Simulation summary

[r2SCAN+rVV10] amorphous HfO2 with 6.7 OH/nm², reaction O-H* + SiMe2(C2H4CF3)(NMe2) → O-SiMe2(C2H4CF3)* + HNMe2 (SiMe2(C2H4CF3)(NMe2) = (dimethylamino)dimethyl(3,3,3-trifluoropropyl)silane), 1.19 nm² surface unit cell (remark: one patch of a glass that a learned potential made): atoms-in-molecules (AIM) charge of the reacting O atom at the transition state = -1.38 e, atoms-in-molecules (AIM) charge of the reacting H atom at the transition state = 0.48 e, atoms-in-molecules (AIM) charge of the reacting Si atom at the transition state = 2.97 e, atoms-in-molecules (AIM) charge of the reacting N atom at the transition state = -1.32 e
[transition-state theory on r2SCAN+rVV10] bare Ru(0001) slab, bis(ethylcyclopentadienyl)ruthenium adsorbed on a full inhibitor layer of chlorotrimethylsilane (bound by SiMe3Cl → SiC3H8Cl* + ½ H2; 2.5 per nm²), less one molecule per cell,, at a gas pressure of 10 Pa, in a 1.57 nm² simulation cell (remark: not checked against measurements; a better pose may have been missed; the inhibitors move aside, over an unknown barrier; with estimated vibrations): log10(θ) at adsorption-desorption equilibrium for the intact molecule, 250 °C, reactions ignored = -7.2
[r2SCAN+rVV10] bare Cu(111) slab, bis(ethylcyclopentadienyl)ruthenium adsorbed on a full inhibitor layer of butyltrihydroxysilane (bound by Si(nBu)(OH)3 → SiC4H11O3* + ½ H2; 5.4 per nm²), 1.48 nm² surface unit cell (remark: not checked against measurements; the reference layer relaxed to a lower form): adsorption energy of the intact molecule, negative when bound = -0.54 eV
[RPBE//r2SCAN+rVV10] clean distorted cubic-phase TaN(100), reaction RuCpEt(CO)2 → C9H9O2Ru* + H* (by C-H scission, with the H going to the surface's N; RuCpEt(CO)2 = dicarbonyl(cyclopentadienyl)(ethyl)ruthenium), 1.54 nm² surface unit cell (remark: not checked against measurements; a structure isn't fully relaxed; its electronic state is in doubt; the ideal slab's distortion is peculiar to this cell): reaction energy before product desorption, relative to the separated reactants, with the surface annealed = 0.36 eV
[transition-state theory on rev-vdW-DF2//r2SCAN+rVV10] bare W(110) slab, reaction Ru(acac)3 → Ru(acac)2* + acac* (Ru(acac)3 = tris(acetylacetonato)ruthenium), at a gas pressure of 10 Pa, in a 1.48 nm² simulation cell (remark: this method missed its lab check on sticking probabilities; a higher saddle may lie on the way; a lower path may exist; a structure isn't fully relaxed): lg(k_rev/s⁻¹), T = 250 °C = 3.0
[transition-state theory on optB88-vdW//r2SCAN+rVV10] bare C54-TiSi2(001), reaction C2H5O* + H2O → EtOH + OH* at a full inhibitor layer of ethanol (bound by EtOH → C2H5O* + H*; 5.1 per nm²), 1.57 nm² cell, gas at 10 Pa (remark: r2SCAN+rVV10 missed its lab check on layers' densities and losses; a barrierless path may exist; the reference surface relaxed to a lower form; the saddle may be that of another motion; the slab has a lower form; the surface rearranged as it relaxed): k_B T² d ln k/dT for the reaction from the adsorbed state at 250 °C = 0.17 eV, log k (base 10, k in s⁻¹) for the surface reaction from the adsorbed state at 250 °C = 10.4, log10 γ (γ = reaction probability per collision) at 250 °C = -5.9
[optB88-vdW//r2SCAN+rVV10] bare CoSi2(111) with the surface stacking sequence Si/Co/Si, reaction [C4H9S]* + HfCl4 → Cl* + [C4H9S]HfCl3 at a full inhibitor layer of butanethiol (bound by BuSH → C4H9S* + H*; 3.6 per nm²), 1.10 nm² surface unit cell (remark: not checked against measurements): overall reaction energy, separated reactants to separated products = 0.78 eV
[r2SCAN+rVV10] amorphous SiO2 with 4.1 OH/nm², reaction O-H* + Cu(hfac)2 → O-Cu(hfac)* + Hhfac (Cu(hfac)2 = bis(hexafluoroacetylacetonato)copper) at a full inhibitor layer of (dimethylamino)trimethylsilane (bound by SiMe3(NMe2) + H* → SiC3H9* + C2H7N; 2.8 per nm²), 1.45 nm² surface unit cell (remark: one patch of a glass that a learned potential made; the slab has a lower form): shorter of the two reacting H-O distances at the TS = 1.17 Å, longer forming-or-breaking H-O distance at the TS = 1.26 Å, reacting copper–oxygen distance at the transition state, shortest of 3 = 1.94 Å, r_TS(Cu–O), longest of 3 reacting contacts = 3.19 Å
[r2SCAN+rVV10] Cu2O(100) with 5.6 bridging OH per nm² (a model of copper's native oxide), carrying the product of O-H* + MoO2(acac)2 → O-MoO2(acac)* + Hacac, reaction MoO2(acac)* + H2 → MoHO(OH)(acac)*, 1.43 nm² surface unit cell (remark: the precursor's own reaction is doubtful): atoms-in-molecules (AIM) charge of the reacting Mo atom at the transition state = 2.60 e, atoms-in-molecules (AIM) charge of the reacting O atom at the transition state = -0.98 e
[r2SCAN+rVV10] a-Al2O3 with 7.2 F/nm², bis(ethylbenzene)molybdenum adsorbed, 2.22 nm² surface unit cell (remark: not checked against measurements; a structure isn't fully relaxed; one patch of a glass that a learned potential made; the slab has a lower form): adsorption energy of the intact molecule, negative when bound = -1.30 eV
[transition-state theory on optB88-vdW//r2SCAN+rVV10 (no better than guessing on published processes)] bare Mo(110) versus hydroxylated monoclinic HfO2(-111), with 2.3 terminal OH and 2.3 bridging OH per nm², initial uptake of MoF6 with no inhibitor, P_prec = 10 Pa (remark: r2SCAN+rVV10 missed its lab check on sticking probabilities; first steps on ideal surfaces, not a film's selectivity; the reference surface relaxed to a lower form; this approach missed its lab check on selectivity; uptake on Mo(110) may be too high; uptake on crystalline HfO2 may be too high): log10 of the uptake rate on Mo(110) over that on crystalline HfO2 (250 °C) = 0.0, log10 of the uptake rate on Mo(110) over that on crystalline HfO2 (400 °C) = 0.0, log10 of the uptake rate on Mo(110) over that on crystalline HfO2 (550 °C) = 0.0
[transition-state theory on optB88-vdW//r2SCAN+rVV10] β-Si3N4(0001) surface terminated with 6.0 Si-H and 6.0 NH groups per nm², (cyclopentadienyl)tris(dimethylamido)hafnium adsorbed, 1.50 nm² surface unit cell (remark: not checked against measurements): molecular desorption activation energy from the local Arrhenius slope at 250 °C = 0.82 eV, base-10 logarithm of the rate constant for desorption of the intact molecule in s⁻¹ at 150 °C = 8.8, base-10 logarithm of the rate constant for desorption of the intact molecule in s⁻¹ at 250 °C = 10.7, base-10 logarithm of the rate constant for desorption of the intact molecule in s⁻¹ at 350 °C = 12.0, base-10 logarithm of the rate constant for desorption of the intact molecule in s⁻¹ at 450 °C = 12.9
[r2SCAN+rVV10] clean (100) surface of TiN, reaction Ru(tmm)(CO)3 → Ru(tmm)(CO)2* + CO* (Ru(tmm)(CO)3 = tricarbonyl(trimethylenemethane)ruthenium) at a full inhibitor layer of methanesulfonic acid (bound by MeSO3H → CH3SO3* + ½ H2; 5.6 per nm²), 1.78 nm² surface unit cell (remark: not checked against measurements; a surface atom is drawn up, over an unknown barrier; from a constrained structure, not a true saddle; its electronic state is in doubt): transition-state level, with the zero of energy at the separated reactants = 5.59 eV, activation energy E_a referenced to the adsorbed state = 6.00 eV, E_TS(inhibited) − E_TS(uninhibited), each at its best site = 6.36 eV
[transition-state theory on r2SCAN+rVV10] bare Mo(110) slab, AlCl3 adsorbed on a full inhibitor layer of aniline (bound by aniline → C6H6N* + ½ H2; 2.6 per nm²), less one molecule per cell,, at a gas pressure of 10 Pa, in a 1.54 nm² simulation cell (remark: not checked against measurements; with estimated vibrations): log10(θ) at adsorption-desorption equilibrium for the intact molecule, 250 °C, reactions ignored = 0.0
[optB88-vdW//r2SCAN+rVV10] bare Co(0001) slab, reaction [C2H3O2]* + CoCp2 → C5H5* + [C2H3O2]Co(C5H5)* (CoCp2 = bis(cyclopentadienyl)cobalt) at a full inhibitor layer of acetic acid (bound by AcOH → C2H3O2* + ½ H2; 6.8 per nm²), 1.47 nm² surface unit cell (remark: not checked against measurements; a structure isn't fully relaxed; from a constrained structure, not a true saddle; its electronic state is in doubt): activation energy E_a referenced to the adsorbed state = 3.76 eV
[r2SCAN+rVV10] amorphous RuO2 film on Ru(0001) bearing 3.8 OH/nm² (model of the native oxide on Ru), reaction C4H9S* → C4H9* + S* at a full inhibitor layer of butanethiol (bound by BuSH + OH* → C4H9S* + H2O; 3.8 per nm²), 1.57 nm² surface unit cell (remark: this method missed its lab check on layers' densities and losses; its electronic state is in doubt; one patch of a glass that a learned potential made): activation barrier = 1.75 eV